DFT results

Within r2SCAN+rVV10, NpI3 (Cmcm) is found to have a hole mass (along a) of 0.88 m_e and a hole mass (along b) of 7.0 m_e.

monoclinic Cs₂I₄Pb (C2/m, monoclinic) was studied in r2SCAN+rVV10, where its hole mass (along b) equals 0.86 m_e, its hole mass (along a) equals 1.1 m_e and its hole mass (normal to the ab plane) equals 21 m_e.

trigonal Ba₂CaMg₂O₁₆Si₄Sr₃ (P3m1, trigonal) was studied in r2SCAN meta-GGA, where its hole mass (in the ab plane) equals 12 m_e and its hole mass (along c) equals 2.8 m_e.

C22H18CuLu2N2O18 (P-1) was studied in r2SCAN+rVV10, where its hole mass (at 2° from [1−10]) equals 16 m_e and its hole mass (at 13° from [110]) equals 26 m_e.

tetragonal CaCoMg₃₀O₃₂ (P4/mmm, tetragonal) was studied in r2SCAN+U, where its hole mass (in the ab plane) equals 40 m_e and its hole mass (along c) equals 0.73 m_e.

Within r2SCAN+U+rVV10, monoclinic AgBr₄CsMn (P2₁/m, monoclinic) is found to have a hole mass (along b) of 0.56 m_e.

Within r2SCAN+rVV10, Cs2NaSe2 (C2/m) is found to have a hole mass (at 4° from a) of 1.6 m_e, a hole mass (along b) of 7.5 m_e and a hole mass (at 4° from the normal to the ab plane) of 23 m_e.

orthorhombic BaIn₄Se₇ (Pmn2₁, orthorhombic) was studied in r2SCAN+rVV10, where its hole mass (along b) equals 0.43 m_e, its hole mass (along c) equals 4.4 m_e and its hole mass (along a) equals 4.7 m_e.